crystal & space group & case & theory & remark & result \\
\hline
AgMg2GaS4 & I-42m & electrons & HSE06+SOC & - & S at carrier concentration 1e+18 cm⁻³ and T = 600 K -402 μV K⁻¹; S at carrier concentration 1e+19 cm⁻³ and T = 600 K -212 μV K⁻¹; S at carrier concentration 1e+20 cm⁻³ and T = 600 K -70 μV K⁻¹ \\
Th2N2Te & I4/mmm & n-type carriers & r²SCAN+SOC & - & S at carrier concentration 1e+18 cm⁻³ and T = 600 K -778 μV K⁻¹; S at carrier concentration 1e+19 cm⁻³ and T = 600 K -580 μV K⁻¹; S at carrier concentration 1e+20 cm⁻³ and T = 600 K -382 μV K⁻¹; S at carrier concentration 1e+21 cm⁻³ and T = 600 K -190 μV K⁻¹ \\
wurtzite-derived zinc silicon nitride & - & hole carriers & HSE06+SOC & - & S at carrier concentration 1e+18 cm⁻³ and T = 600 K 770 μV K⁻¹; S at carrier concentration 1e+19 cm⁻³ and T = 600 K 572 μV K⁻¹; S at carrier concentration 1e+20 cm⁻³ and T = 600 K 375 μV K⁻¹; S at carrier concentration 1e+21 cm⁻³ and T = 600 K 187 μV K⁻¹ \\
Zn2Cu3Ca4P5 & P63/mmc & n-type carriers & r²SCAN+SOC & The undoped crystal's own electrons and holes change the coefficient by 10 μV/K or more up to 10¹⁹ per cm³ at 300 K, up to 10²⁰ at 600 K and up to 10²⁰ at 900 K, and the second set's often at heavier doping and lower temperature too. Those values, of which some even have their sign reversed, hang on the gap, and on giving electrons and holes the same relaxation time. r2SCAN usually makes a gap too narrow. HSE06 gives these bands a gap of 0.59 eV & S at carrier concentration 1e+18 cm⁻³ and T = 600 K 63 μV K⁻¹; S at carrier concentration 1e+19 cm⁻³ and T = 600 K 36 μV K⁻¹; S at carrier concentration 1e+20 cm⁻³ and T = 600 K -168 μV K⁻¹; S at carrier concentration 1e+21 cm⁻³ and T = 600 K -117 μV K⁻¹ \\
In4GeS3 & I4/mmm & hole carriers & HSE06+SOC & - & S at carrier concentration 1e+18 cm⁻³ and T = 600 K -5 μV K⁻¹; S at carrier concentration 1e+19 cm⁻³ and T = 600 K -5 μV K⁻¹; S at carrier concentration 1e+20 cm⁻³ and T = 600 K -5 μV K⁻¹; S at carrier concentration 1e+21 cm⁻³ and T = 600 K -7 μV K⁻¹ \\
wurtz-stannite GaCd2AgS4 & - & n-type carriers & HSE06+SOC & - & S at carrier concentration 1e+18 cm⁻³ and T = 600 K -368 μV K⁻¹; S at carrier concentration 1e+19 cm⁻³ and T = 600 K -182 μV K⁻¹; S at carrier concentration 1e+20 cm⁻³ and T = 600 K -57 μV K⁻¹ \\
CuBS2 & P21 & n-type carriers & HSE06+SOC & - & S at carrier concentration 1e+18 cm⁻³ and T = 600 K -685 μV K⁻¹; S at carrier concentration 1e+19 cm⁻³ and T = 600 K -487 μV K⁻¹; S at carrier concentration 1e+20 cm⁻³ and T = 600 K -291 μV K⁻¹; S at carrier concentration 1e+21 cm⁻³ and T = 600 K -111 μV K⁻¹ \\
silicon monoselenide & Cmc21 & hole carriers & r²SCAN+SOC & The undoped crystal's own electrons and holes change the coefficient by 10 μV/K or more up to 10¹⁸ per cm³ at 600 K and up to 10¹⁹ at 900 K, and the second set's often at heavier doping and lower temperature too. Those values, of which some even have their sign reversed, hang on the gap, and on giving electrons and holes the same relaxation time. r2SCAN usually makes a gap too narrow. HSE06 gives these bands a gap of 1.01 eV & S at carrier concentration 1e+18 cm⁻³ and T = 600 K 540 μV K⁻¹; S at carrier concentration 1e+19 cm⁻³ and T = 600 K 424 μV K⁻¹; S at carrier concentration 1e+20 cm⁻³ and T = 600 K 228 μV K⁻¹; S at carrier concentration 1e+21 cm⁻³ and T = 600 K 63 μV K⁻¹ \\
cadmium sulfide & R3m & hole carriers & HSE06+SOC & - & S at carrier concentration 1e+18 cm⁻³ and T = 600 K 671 μV K⁻¹; S at carrier concentration 1e+19 cm⁻³ and T = 600 K 474 μV K⁻¹; S at carrier concentration 1e+20 cm⁻³ and T = 600 K 280 μV K⁻¹; S at carrier concentration 1e+21 cm⁻³ and T = 600 K 112 μV K⁻¹ \\
AsTeS2 & P1 & hole carriers & HSE06+SOC & - & S at carrier concentration 1e+18 cm⁻³ and T = 600 K 669 μV K⁻¹; S at carrier concentration 1e+19 cm⁻³ and T = 600 K 471 μV K⁻¹; S at carrier concentration 1e+20 cm⁻³ and T = 600 K 274 μV K⁻¹; S at carrier concentration 1e+21 cm⁻³ and T = 600 K 83 μV K⁻¹ \\
MgSrBaTeO6 & F-43m & hole carriers & HSE06+SOC & - & S at carrier concentration 1e+18 cm⁻³ and T = 600 K 803 μV K⁻¹; S at carrier concentration 1e+19 cm⁻³ and T = 600 K 604 μV K⁻¹; S at carrier concentration 1e+20 cm⁻³ and T = 600 K 406 μV K⁻¹; S at carrier concentration 1e+21 cm⁻³ and T = 600 K 211 μV K⁻¹ \\
Bi3O7As & R3m & n-type carriers & r²SCAN+SOC & - & S at carrier concentration 1e+18 cm⁻³ and T = 600 K -697 μV K⁻¹; S at carrier concentration 1e+19 cm⁻³ and T = 600 K -499 μV K⁻¹; S at carrier concentration 1e+20 cm⁻³ and T = 600 K -302 μV K⁻¹; S at carrier concentration 1e+21 cm⁻³ and T = 600 K -113 μV K⁻¹ \\